Computed values

Formula; Space group; Method; Remark; Result; experiment
PdB2S4; P4_2/mnm; r²SCAN+rVV10; -; "volumetric mass density 3.87 g/cm³; energy above the lowest-energy combination of other phases 18 meV per atom; cohesive energy of the solid 4.65 eV per atom"; -
Mn2SmBaO5; P4/nmm; HSE; 4f levels left out; calculated VBM–CBM gap 1.3 eV; -
Co10Ge3O16; R-3m; r²SCAN+U+rVV10; -; net magnetic moment μ 0.4 μ_B/atom; -
AlMgLu; Imma; GGA-PBE; -; average volume per atom 22 Å³/atom; -
double perovskite IrCoSr2O6; C2/m; r²SCAN+U; -; average volume per atom 12 Å³/atom; -
U2RbO6; Cmcm; r²SCAN; -; net magnetic moment μ 0.0 μ_B/atom; -
β-Li3N; -; r²SCAN; -; net magnetic moment μ 0.0 μ_B/atom; -
ScCaLiF6; P-31c; r²SCAN; -; average volume per atom 13 Å³/atom; -
NiCuKF6; P4/nmm; r²SCAN; -; "volumetric mass density 3.97 g/cm³; cohesive energy of the solid 3.84 eV per atom; DOS(EF) 0.148 per eV per atom"; -
SrRaI4; P2_12_12_1; HSEsol; -; formation energy -1.9 eV per atom; -
CuNiBO3F; Pna2_1; r²SCAN+U; the magnetic order is undecided; "maximum magnetic moment on an individual atom 1.72 μ_B; magnetization 0.17 T; lowest energy among non-FM spin configurations, referenced to FM -6.1 meV per magnetic atom"; -
cubic perovskite PbRbCl3; -; r²SCAN; -; average volume per atom 36 Å³/atom; -
ZnPdLa; Pnma; r²SCAN; -; net magnetic moment μ 0.0 μ_B/atom; -
FeO5S; P4/n; r²SCAN; the magnetic order is undecided; "maximum magnetic moment on an individual atom 2.85 μ_B; magnetization 0.61 T; abs((N_↑ − N_↓)/(N_↑ + N_↓)) at EF 100 %; lowest energy among non-FM spin configurations, referenced to FM -4 meV per magnetic atom"; -
MgSrP2O7; P2_1/c; r²SCAN; -; "volumetric mass density 3.39 g/cm³; energy above the lowest-energy combination of other phases 0 meV per atom; cohesive energy of the solid 5.65 eV per atom"; -
Pd2LiGeAs; I4mm; the learned potential PET-MAD, at its own relaxed structure and not DFT's; -; "volume of the structure optimised with an ML potential alone 17.77 Å³/atom; formation energy ΔEf predicted by a machine-learned interatomic potential (MLIP) for its own relaxed structure -0.436 eV per atom; energy above the convex hull after relaxation with a machine-learned potential alone 125 meV per atom"; -
AlMoB MAB phase; -; r²SCAN; -; "volumetric mass density 6.41 g/cm³; energy above the lowest-energy combination of other phases -52 meV per atom; cohesive energy of the solid 5.62 eV per atom; DOS(EF) 0.22 per eV per atom"; density = 6.373 g/cm³
MnWP2; P6_3/mmc; r²SCAN; -; net magnetic moment μ 0.0 μ_B/atom; -
MgRhF6; R-3; r²SCAN; -; average volume per atom 12 Å³/atom; -
CoRb2Cl5; P4/mmm; r²SCAN+U+rVV10; -; calculated Eg (direct) 0.66 eV; -
ScCu2YTe4; Cmm2; GGA-PBEsol; -; volumetric mass density 6.31 g/cm³; -
MoSmO3; R3c; r²SCAN+U; 4f moments left out; "maximum magnetic moment on an individual atom 1.68 μ_B; magnetization 0.00 T; lowest energy among non-FM spin configurations, referenced to FM -60 meV per magnetic atom"; -
Cu2Cl3; Imm2; r²SCAN; -; formation energy -0.7 eV per atom; -
LaNH2Te; Pnma; r²SCAN+rVV10; -; net magnetic moment μ 0.0 μ_B/atom; -